Relaxed structures from a DFT study of interstitial N at the 90° Shockley partial in Ge (Fd-3m)

They can include metastable forms and reference structures, such as a clean host or a free molecule. Learned potentials proposed many of the starting structures, and made any amorphous part.

The defect in the dipole's cell (Ge576N, charge -1), relaxed in r2SCAN:
577
Lattice="19.6782 -19.7375 0.0104 21.9969 19.7375 -0.0297 0 0 16.0607" pbc="T T T"
Ge 20.494 -16.857 0.025
Ge 22.775 -16.021 0.021
Ge 15.732 -13.56 0.019
Ge 22.688 -13.563 0.015
Ge 18.052 -12.733 0.02
Ge 24.966 -12.7 0.01
Ge 11.01 -10.295 0.021
Ge 18.025 -10.265 0.015
Ge 24.94 -10.26 0.005
Ge 20.348 -9.446 0.012
Ge 20.384 -6.983 0.013
Ge 15.736 -6.157 0.007
Ge 22.711 -6.158 0.008
Ge 29.555 -6.238 0.006
Ge 8.61 -6.144 0.014
Ge 29.566 -3.809 -0.002
Ge 8.525 -3.668 0.004
Ge 15.84 -3.688 0.008
Ge 22.822 -3.696 0.011
Ge 3.822 -2.878 0.025
Ge 18.216 -2.879 0.009
Ge 25.158 -2.872 0.002
Ge 18.537 -0.428 0.02
Ge 38.288 -0.443 -0.016
Ge 1.107 0.413 0.05
Ge 20.878 0.412 0.013
Ge 35.51 2.845 0.016
Ge 7.667 2.916 0.001
Ge 21.159 2.865 0.007
Ge 14.354 3.014 0.019
Ge 30.621 3.603 0.004
Ge 23.507 3.696 0.01
Ge 37.82 3.711 0.004
Ge 16.659 3.756 0.005
Ge 30.651 6.099 -0.005
Ge 16.721 6.19 0.003
Ge 23.612 6.158 0.003
Ge 33.003 6.936 -0.001
Ge 19.025 7.001 0
Ge 25.954 6.971 0.008
Ge 19.046 9.449 -0.001
Ge 25.982 9.441 0.001
Ge 12.153 9.454 -0.016
Ge 14.466 10.212 -0.008
Ge 21.349 10.279 -0.008
Ge 28.315 10.259 0.008
Ge 14.449 12.631 -0.001
Ge 21.311 12.735 -0.011
Ge 28.287 12.738 -0.003
Ge 23.614 13.565 -0.009
Ge 23.516 16.026 -0.009
Ge 18.892 16.826 -0.024
Ge 31.863 -3.099 0.068
Ge 3.478 -0.415 0.092
Ge 7.945 0.448 0.081
Ge 13.92 0.637 0.279
Ge 32.306 -0.729 0.35
Ge 11.601 0.647 1.31
Ge 34.5 -0.803 1.486
Ge 11.039 2.999 1.844
Ge 12.198 -6.083 1.948
Ge 12.234 -3.578 1.88
Ge 35.213 -3.088 1.913
Ge 8.709 7.062 1.94
Ge 17.031 -16.852 2.036
Ge 19.328 -16.015 2.033
Ge 19.231 -13.555 2.026
Ge 26.118 -13.529 2.003
Ge 14.506 -12.787 2.027
Ge 21.535 -12.728 2.021
Ge 14.505 -10.292 2.017
Ge 21.508 -10.269 2.017
Ge 28.369 -10.255 1.983
Ge 16.845 -9.458 2.025
Ge 30.677 -9.499 2.004
Ge 9.839 -9.439 2.031
Ge 23.812 -9.432 2.016
Ge 30.668 -7.081 2.011
Ge 16.883 -6.978 2.027
Ge 23.849 -6.979 2.016
Ge 9.844 -6.928 2.017
Ge 32.978 -6.377 2.031
Ge 19.231 -6.165 2.023
Ge 26.16 -6.158 2.006
Ge 32.979 -3.985 2.044
Ge 5.027 -3.688 2.038
Ge 19.345 -3.698 2.027
Ge 26.261 -3.703 2.016
Ge 21.699 -2.871 2.02
Ge 28.581 -2.906 2.026
Ge 7.349 -2.827 2.048
Ge 14.68 -2.818 1.992
Ge 22.011 -0.419 2.012
Ge 28.825 -0.447 2.024
Ge 17.492 0.418 2.042
Ge 24.405 0.398 1.984
Ge 39.327 0.415 2.009
Ge 31.727 2.776 2.05
Ge 4.256 2.886 2.022
Ge 17.721 2.873 2.016
Ge 24.673 2.855 2.002
Ge 34.179 3.533 2.018
Ge 27.066 3.635 2.004
Ge 20.043 3.7 2.014
Ge 6.501 3.767 1.986
Ge 13.268 3.894 1.999
Ge 27.134 6.119 2.001
Ge 34.166 6.054 2.009
Ge 20.147 6.157 2.006
Ge 13.296 6.299 2.009
Ge 29.495 6.917 2.03
Ge 15.609 7.025 2.01
Ge 22.467 6.991 2.007
Ge 29.508 9.422 2.012
Ge 15.611 9.451 2.013
Ge 22.498 9.454 2.003
Ge 17.901 10.278 2.005
Ge 24.819 10.279 2.004
Ge 17.858 12.723 2.002
Ge 24.79 12.747 2.002
Ge 20.146 13.553 1.996
Ge 27.111 13.58 2.004
Ge 20.043 16.003 1.99
Ge 22.319 16.849 1.995
Ge 21.986 19.31 2.02
Ge 15.177 -0.387 2.088
Ge 4.655 0.433 2.098
Ge 7.073 -0.356 2.204
Ge 31.141 0.365 2.162
N 34.188 -0.18 3.211
Ge 11.738 -0.359 3.613
Ge 11.128 -2.766 3.914
Ge 38.096 -0.454 3.94
Ge 9.883 3.852 3.865
Ge 9.87 6.275 3.922
Ge 20.506 -16.846 4.039
Ge 22.786 -16.003 4.038
Ge 15.732 -13.568 4.031
Ge 22.694 -13.549 4.029
Ge 18.05 -12.739 4.032
Ge 24.983 -12.711 4.021
Ge 11.008 -10.305 4.035
Ge 18.029 -10.274 4.028
Ge 24.957 -10.261 4.019
Ge 20.351 -9.451 4.025
Ge 13.335 -9.427 4.015
Ge 27.252 -9.428 3.999
Ge 20.392 -6.99 4.024
Ge 27.281 -6.988 4.013
Ge 13.353 -6.923 3.991
Ge 22.713 -6.155 4.022
Ge 29.589 -6.197 4.016
Ge 8.68 -6.056 4.034
Ge 15.717 -6.13 4.031
Ge 29.649 -3.756 4.044
Ge 22.833 -3.699 4.022
Ge 36.3 -3.734 4.017
Ge 15.794 -3.648 4.038
Ge 8.666 -3.534 4.028
Ge 31.967 -3.013 4.04
Ge 3.79 -2.887 4.035
Ge 18.191 -2.865 4.033
Ge 25.161 -2.869 4.026
Ge 32.479 -0.588 3.975
Ge 3.458 -0.423 4.047
Ge 25.47 -0.42 4.026
Ge 1.127 0.425 4.026
Ge 20.879 0.412 4.036
Ge 28.182 2.789 4.043
Ge 14.292 2.904 3.982
Ge 21.171 2.867 4.015
Ge 35.494 2.86 4.025
Ge 7.616 3.015 4.019
Ge 16.607 3.703 4.018
Ge 23.521 3.694 4.006
Ge 37.813 3.706 4.008
Ge 16.7 6.155 4.015
Ge 23.625 6.162 4.006
Ge 32.999 6.922 4.023
Ge 19.009 6.978 4.012
Ge 25.97 6.977 4.003
Ge 12.158 7.068 4.013
Ge 19.035 9.43 4.007
Ge 12.152 9.487 4.016
Ge 26.001 9.457 4.004
Ge 14.468 10.234 4.029
Ge 21.337 10.268 4.01
Ge 28.34 10.291 4.011
Ge 14.445 12.654 4.046
Ge 21.299 12.726 4.006
Ge 28.335 12.789 4.005
Ge 16.701 13.547 4.01
Ge 23.601 13.553 4.006
Ge 23.492 16.012 4.002
Ge 18.883 16.844 3.991
Ge 18.505 -0.413 4.087
Ge 27.841 0.331 4.118
Ge 14.034 0.442 4.067
Ge 30.613 3.553 4.11
Ge 30.652 6.063 4.064
Ge 35.685 0.403 4.18
Ge 8.043 0.627 4.305
Ge 10.354 0.637 5.346
Ge 39.3 0.404 5.943
Ge 10.918 2.978 5.873
Ge 17.012 -16.861 6.045
Ge 19.316 -16.027 6.047
Ge 19.225 -13.563 6.042
Ge 26.123 -13.505 6.041
Ge 14.543 -12.745 6.038
Ge 21.53 -12.734 6.038
Ge 14.524 -10.265 6.021
Ge 21.504 -10.273 6.034
Ge 28.391 -10.25 5.998
Ge 9.835 -9.444 6.041
Ge 16.859 -9.446 6.032
Ge 23.809 -9.437 6.025
Ge 30.689 -9.446 6.027
Ge 16.894 -6.977 6.027
Ge 23.848 -6.984 6.027
Ge 30.689 -7.02 6.035
Ge 9.842 -6.938 6.038
Ge 19.238 -6.166 6.027
Ge 26.157 -6.155 6.018
Ge 12.191 -6.091 6.014
Ge 5.009 -3.711 6.029
Ge 19.352 -3.705 6.026
Ge 26.277 -3.71 6.023
Ge 12.22 -3.588 5.989
Ge 21.701 -2.873 6.024
Ge 7.311 -2.823 6.023
Ge 28.569 -2.831 6.027
Ge 29.266 -0.458 6.006
Ge 21.995 -0.42 6.03
Ge 24.33 0.416 6.012
Ge 4.266 2.903 6.033
Ge 17.708 2.866 6.027
Ge 24.645 2.869 6.022
Ge 13.23 3.737 5.999
Ge 20.041 3.691 6.02
Ge 27.02 3.681 6.022
Ge 6.516 3.796 6.046
Ge 27.112 6.149 6.021
Ge 34.217 6.132 6.037
Ge 13.266 6.182 6.004
Ge 20.146 6.153 6.018
Ge 15.575 6.978 6.023
Ge 22.47 6.979 6.015
Ge 29.468 6.95 6.04
Ge 8.733 7.053 5.956
Ge 15.595 9.417 6.032
Ge 22.498 9.442 6.013
Ge 29.498 9.442 6.025
Ge 17.892 10.25 6.01
Ge 24.82 10.264 6.013
Ge 17.858 12.696 6
Ge 24.785 12.732 6.009
Ge 20.14 13.555 6.01
Ge 27.104 13.56 6.011
Ge 20.042 16.014 6.008
Ge 22.323 16.855 6.008
Ge 22.003 19.322 5.994
Ge 32.992 -6.258 6.061
Ge 32.993 -3.832 6.085
Ge 35.2 -2.873 6.051
Ge 14.635 -2.817 6.071
Ge 6.796 -0.385 6.133
Ge 4.494 0.434 6.072
Ge 17.325 0.423 6.098
Ge 31.957 2.762 6.104
Ge 34.283 3.654 6.053
Ge 14.897 -0.349 6.205
Ge 34.91 -0.409 6.274
Ge 32.472 0.31 6.307
Ge 10.222 -0.391 7.626
Ge 10.849 -2.803 7.92
Ge 27.829 0.336 7.865
Ge 9.886 3.841 7.913
Ge 22.782 -16.015 8.05
Ge 15.736 -13.557 8.05
Ge 22.694 -13.557 8.044
Ge 24.973 -12.69 8.04
Ge 18.025 -10.264 8.044
Ge 24.95 -10.248 8.035
Ge 13.341 -9.455 8.03
Ge 20.348 -9.445 8.04
Ge 27.251 -9.43 8.007
Ge 13.377 -6.966 8.006
Ge 20.383 -6.984 8.04
Ge 27.275 -6.991 8.022
Ge 15.733 -6.159 8.036
Ge 22.708 -6.157 8.033
Ge 29.579 -6.192 8.043
Ge 8.609 -6.143 8.042
Ge 29.604 -3.751 8.037
Ge 36.333 -3.801 8.01
Ge 8.524 -3.667 8.031
Ge 15.837 -3.689 8.036
Ge 22.821 -3.699 8.034
Ge 18.212 -2.882 8.034
Ge 25.15 -2.869 8.017
Ge 18.529 -0.43 8.041
Ge 25.453 -0.418 8.003
Ge 38.358 -0.432 8.03
Ge 20.866 0.412 8.022
Ge 28.167 2.793 8.012
Ge 7.668 2.919 8.029
Ge 21.158 2.864 8.031
Ge 14.357 3.013 8.047
Ge 30.593 3.559 8.042
Ge 23.505 3.696 8.03
Ge 37.825 3.716 8.038
Ge 16.662 3.754 8.032
Ge 30.641 6.069 8.035
Ge 16.724 6.189 8.03
Ge 23.613 6.158 8.029
Ge 9.864 6.264 7.964
Ge 32.985 6.936 8.031
Ge 12.163 7.038 8.004
Ge 19.027 7.002 8.024
Ge 25.954 6.972 8.032
Ge 25.981 9.441 8.027
Ge 12.159 9.46 8.006
Ge 19.046 9.452 8.022
Ge 14.463 10.247 8.037
Ge 21.35 10.278 8.02
Ge 28.316 10.256 8.035
Ge 21.31 12.735 8.016
Ge 28.287 12.736 8.024
Ge 16.725 13.503 8.012
Ge 23.614 13.565 8.017
Ge 23.513 16.026 8.015
Ge 18.899 16.835 8.026
Ge 20.502 -16.854 8.054
Ge 18.054 -12.731 8.051
Ge 11.002 -10.296 8.054
Ge 31.921 -3.03 8.134
Ge 3.82 -2.876 8.051
Ge 3.485 -0.412 8.114
Ge 1.119 0.415 8.067
Ge 7.942 0.45 8.107
Ge 35.523 2.835 8.072
Ge 14.44 12.679 8.059
Ge 36.075 0.411 8.164
Ge 13.924 0.636 8.307
Ge 32.424 -0.683 8.636
Ge 11.603 0.646 9.338
Ge 12.233 -3.577 9.909
Ge 34.718 -0.632 9.858
Ge 11.04 2.998 9.873
Ge 26.122 -13.527 10.031
Ge 21.537 -12.728 10.05
Ge 14.501 -10.297 10.046
Ge 21.505 -10.271 10.045
Ge 28.377 -10.251 10.01
Ge 30.691 -9.502 10.026
Ge 23.808 -9.435 10.044
Ge 30.685 -7.085 10.029
Ge 23.839 -6.984 10.041
Ge 9.841 -6.924 10.047
Ge 19.224 -6.169 10.049
Ge 26.148 -6.164 10.029
Ge 12.197 -6.082 9.978
Ge 26.24 -3.71 10.031
Ge 35.22 -3.018 10.032
Ge 21.682 -2.875 10.04
Ge 14.68 -2.818 10.022
Ge 21.947 -0.418 10.045
Ge 28.724 -0.43 9.982
Ge 24.302 0.412 10.005
Ge 39.404 0.425 10.039
Ge 17.722 2.869 10.043
Ge 24.647 2.862 10.037
Ge 34.158 3.537 10.047
Ge 20.044 3.696 10.04
Ge 27.038 3.657 10.032
Ge 6.504 3.768 10.015
Ge 13.27 3.893 10.027
Ge 27.121 6.133 10.038
Ge 34.151 6.057 10.035
Ge 20.149 6.153 10.031
Ge 13.298 6.298 10.036
Ge 15.611 7.021 10.036
Ge 22.468 6.99 10.034
Ge 8.714 7.065 9.968
Ge 15.615 9.448 10.039
Ge 29.505 9.423 10.042
Ge 22.5 9.452 10.031
Ge 17.907 10.271 10.033
Ge 24.82 10.279 10.031
Ge 17.869 12.715 10.031
Ge 24.792 12.747 10.029
Ge 20.155 13.55 10.029
Ge 27.112 13.581 10.031
Ge 20.056 16.001 10.026
Ge 22.332 16.846 10.028
Ge 17.047 -16.852 10.063
Ge 19.339 -16.011 10.063
Ge 19.235 -13.554 10.055
Ge 14.5 -12.794 10.055
Ge 16.84 -9.462 10.054
Ge 9.834 -9.433 10.06
Ge 16.878 -6.982 10.056
Ge 32.977 -6.307 10.106
Ge 32.966 -3.889 10.14
Ge 5.028 -3.687 10.065
Ge 19.333 -3.703 10.053
Ge 28.55 -2.902 10.056
Ge 7.35 -2.826 10.076
Ge 15.179 -0.388 10.118
Ge 4.655 0.434 10.126
Ge 17.497 0.414 10.072
Ge 31.693 2.751 10.113
Ge 4.258 2.887 10.051
Ge 29.486 6.918 10.058
Ge 22.038 19.31 10.053
Ge 7.073 -0.356 10.232
Ge 31.033 0.345 10.345
Ge 11.739 -0.358 11.644
Ge 11.129 -2.766 11.945
Ge 35.777 0.347 11.901
Ge 9.883 3.849 11.894
Ge 24.938 -10.285 12.046
Ge 27.23 -9.468 12.026
Ge 13.333 -9.427 12.044
Ge 27.233 -7.042 12.035
Ge 13.352 -6.922 12.021
Ge 29.542 -6.313 12.031
Ge 22.699 -6.165 12.047
Ge 29.563 -3.909 12.035
Ge 22.802 -3.708 12.045
Ge 25.122 -2.883 12.035
Ge 25.345 -0.425 12.035
Ge 38.185 -0.44 11.966
Ge 27.663 0.375 12.006
Ge 35.484 2.818 12.02
Ge 14.292 2.903 12.013
Ge 7.616 3.014 12.049
Ge 16.609 3.696 12.046
Ge 23.509 3.701 12.043
Ge 37.804 3.685 12.028
Ge 16.703 6.146 12.04
Ge 23.619 6.167 12.042
Ge 9.87 6.272 11.951
Ge 32.991 6.93 12.049
Ge 19.013 6.967 12.038
Ge 25.963 6.987 12.039
Ge 12.159 7.061 12.042
Ge 19.043 9.416 12.03
Ge 12.154 9.478 12.044
Ge 25.998 9.465 12.038
Ge 21.342 10.263 12.04
Ge 28.337 10.298 12.039
Ge 21.308 12.722 12.036
Ge 28.334 12.794 12.035
Ge 16.72 13.513 12.045
Ge 23.609 13.551 12.037
Ge 23.505 16.009 12.033
Ge 18.897 16.842 12.027
Ge 20.508 -16.85 12.072
Ge 22.786 -16.009 12.069
Ge 15.724 -13.583 12.057
Ge 22.688 -13.559 12.058
Ge 18.045 -12.749 12.059
Ge 24.975 -12.728 12.05
Ge 11.003 -10.299 12.063
Ge 18.022 -10.282 12.056
Ge 20.343 -9.459 12.053
Ge 20.379 -6.997 12.051
Ge 8.68 -6.053 12.065
Ge 15.716 -6.13 12.062
Ge 36.329 -3.778 12.061
Ge 15.793 -3.649 12.069
Ge 8.666 -3.532 12.058
Ge 31.8 -3.03 12.145
Ge 3.799 -2.888 12.066
Ge 18.189 -2.866 12.065
Ge 3.471 -0.423 12.084
Ge 18.495 -0.413 12.129
Ge 1.145 0.425 12.069
Ge 14.036 0.442 12.098
Ge 20.861 0.415 12.084
Ge 28.153 2.811 12.071
Ge 21.162 2.869 12.052
Ge 30.639 6.078 12.099
Ge 14.472 10.22 12.055
Ge 14.457 12.638 12.075
Ge 30.598 3.571 12.151
Ge 8.04 0.625 12.337
Ge 31.226 -0.671 12.611
Ge 10.352 0.635 13.376
Ge 28.949 -0.65 13.795
Ge 10.916 2.977 13.904
Ge 14.527 -10.261 14.05
Ge 28.382 -10.264 14.028
Ge 26.123 -6.205 14.044
Ge 12.192 -6.09 14.045
Ge 26.18 -3.766 14.044
Ge 12.221 -3.587 14.021
Ge 28.483 -3.03 14.019
Ge 35.164 -2.926 14.043
Ge 34.931 -0.443 14.009
Ge 39.314 0.403 14
Ge 13.228 3.735 14.03
Ge 34.226 6.143 14.05
Ge 13.263 6.18 14.036
Ge 8.729 7.041 13.986
Ge 15.578 6.962 14.048
Ge 22.498 9.443 14.048
Ge 17.901 10.222 14.035
Ge 24.819 10.267 14.049
Ge 17.88 12.66 14.023
Ge 24.786 12.733 14.044
Ge 20.149 13.55 14.039
Ge 27.105 13.56 14.044
Ge 20.06 16.011 14.035
Ge 22.338 16.851 14.039
Ge 22.013 19.316 14.033
Ge 17.008 -16.866 14.073
Ge 19.311 -16.03 14.075
Ge 19.219 -13.569 14.071
Ge 26.119 -13.513 14.072
Ge 14.55 -12.741 14.063
Ge 21.524 -12.743 14.068
Ge 21.491 -10.285 14.064
Ge 23.795 -9.458 14.054
Ge 30.684 -9.472 14.058
Ge 9.836 -9.441 14.073
Ge 16.861 -9.445 14.061
Ge 30.678 -7.054 14.061
Ge 16.895 -6.976 14.058
Ge 23.818 -7.009 14.055
Ge 9.842 -6.936 14.069
Ge 32.984 -6.295 14.076
Ge 19.239 -6.166 14.06
Ge 32.95 -3.876 14.103
Ge 5.012 -3.711 14.063
Ge 19.35 -3.705 14.06
Ge 21.699 -2.873 14.06
Ge 7.313 -2.823 14.056
Ge 14.635 -2.816 14.103
Ge 21.991 -0.42 14.078
Ge 4.495 0.432 14.113
Ge 17.323 0.423 14.139
Ge 24.326 0.421 14.067
Ge 31.979 2.795 14.129
Ge 4.264 2.899 14.066
Ge 17.706 2.866 14.062
Ge 24.637 2.875 14.058
Ge 20.037 3.692 14.058
Ge 27.01 3.686 14.059
Ge 34.302 3.666 14.055
Ge 6.515 3.79 14.078
Ge 20.144 6.154 14.053
Ge 27.109 6.157 14.055
Ge 22.468 6.981 14.051
Ge 29.462 6.969 14.071
Ge 15.602 9.395 14.052
Ge 29.495 9.456 14.055
Ge 6.797 -0.386 14.17
Ge 14.895 -0.348 14.241
Ge 32.62 0.371 14.265
Ge 10.223 -0.392 15.658
Ge 27.978 0.339 15.922
Ge 9.884 3.838 15.945
Ge 27.239 -9.449 16.037
Ge 13.38 -6.963 16.036
Ge 36.345 -3.849 15.985
Ge 10.849 -2.804 15.952
Ge 25.543 -0.427 16.006
Ge 35.979 0.408 16.038
Ge 28.214 2.812 16.022
Ge 9.86 6.259 15.997
Ge 12.159 7.033 16.038
Ge 16.732 13.463 16.015
Ge 13.346 -9.451 16.06
Ge 27.252 -7.015 16.052
